crystal; case; functional; remark; average binding energy per atom of the supported cluster, free-atom reference (positive = bound) [eV]
Mn_2 on bare Si(100)-p(2×2) featuring buckled surface dimers, no passivation; lowest-energy isomer identified, without surface reaction; HSE06+D3(BJ)//r²SCAN+rVV10; the same calculation in r2SCAN+rVV10 missed its lab check; 2.66